Simulation summary

DFT-PBEsol run on triclinic Ga6N2SbAs3 (space group P1) finished: polycrystalline P-wave velocity = 5.027 km/s, aggregate shear-wave velocity V_S = 2.846 km/s, Debye temperature (elastic) = 353.0 K
PET-OMAD-S (machine-learned potential) run on cubic perovskite BaNbO3, 10 GPa finished: polycrystalline P-wave velocity = 7.095 km/s, aggregate shear-wave velocity V_S = 3.785 km/s, Debye temperature (elastic) = 536.6 K
PET-OMAD-S (machine-learned potential) run on CuGeSb (space group P213) finished: polycrystalline P-wave velocity = 3.675 km/s, aggregate shear-wave velocity V_S = 1.308 km/s, Debye temperature (elastic) = 165.7 K
DFT-r2SCAN run on orthorhombic InGa2Al2Sb5 (space group Imm2) finished: polycrystalline P-wave velocity = 4.296 km/s, aggregate shear-wave velocity V_S = 2.471 km/s, Debye temperature (elastic) = 262.1 K